ferroelectric lithium niobate, Ag incorporated on the Li sublattice; DD-RSH-CAM (remark: this charge state isn't settled); shortest Ag–O bond length, q = -1: 2.21 Å; displacement of Ag from the lattice site in charge state -1: 0.51 Å